Calculated properties

LaScZn8Ga4 (C2/m) by PET-OMat-S (machine-learned potential) => energy of mixing from ScZn4Ga2 and LaZn4Ga2 in the Cmmm structure 12.20 meV/atom